Formula; Space group; Case; Theory; Remark; ω_max(Γ) [cm⁻¹]
YSi2; P6/mmm; -0.8% uniaxial strain along [0001]; SOGGA; without LO-TO splitting; 426
PtCu3; C2/m; on the lattice of PtAu3; HSE; without LO-TO splitting; 112